First-principles data

| compound | case | method | remark | ⁷¹Ga C_Q [MHz] |
|---|---|---|---|---|
| amorphous In-Ga-Zn oxide (In:Ga:Zn = 10:1:1) | Ga atom (bonded to 5 O; to 4 O without the defect; 3.36 Å from the defect) at interstitial H (charge -1; as a hydroxyl; nearest metals Zn at 2.5 Å, In at 2.6 Å, In at 2.8 Å, In at 2.9 Å and In at 3.3 Å) | LAK on r²SCAN geometries | such values missed their lab check; a learned potential made the glass; it may ionize in a larger cell; metals trap two of the electrons, and in HSE06 such forms are almost never as stable as charge +1 | -12.2 |